Formula & Space group & Theory & Remark & Highest optical phonon frequency at Γ [cm^-1] \\
\hline
S5TeY4 & #12 & GGA-PBEsol & without LO-TO splitting & 318 \\
InN2SnZr4 & #187 & PET-OMat-S (machine-learned potential) & without LO-TO splitting & 484 \\